DFT results

Q: What does hybrid DFT (HSE06) give for triclinic NaHg2AlBr6 [P1, no. 1]?
A: The theoretical band gap Eg is 4.0 eV.

Q: What does hybrid DFT (HSE06) give for half-Heusler MgCuSb?
A: The theoretical band gap Eg is 0.0 eV.

Q: What does hybrid DFT (HSE06) give for Na2ZrCl6 [P21/c]?
A: The theoretical band gap Eg is 4.9 eV.

Q: What does hybrid DFT (HSE06) give for orthorhombic PdGeS [Pmn21, no. 31]?
A: The theoretical band gap Eg is 0.0 eV.

Q: What does DFT (r2SCAN) give for cubic perovskite caesium cadmium fluoride [Pm-3m, no. 221]?
A: The theoretical band gap Eg is 4.1 eV.

Q: What does hybrid DFT (HSE06) give for monoclinic KVO2F2 [P21/m, no. 11]?
A: The theoretical band gap Eg is 3.6 eV.

Task: estimate the DD-r2SCANH with spin-orbit coupling result for CsCuS [Cmcm].
Answer: theoretical band gap Eg 3.3 eV

Q: What does DD-r2SCANH with spin-orbit coupling give for tetragonal ZnC4O4 (zinc squarate) [I-4, no. 82]?
A: The theoretical band gap Eg is 5.3 eV.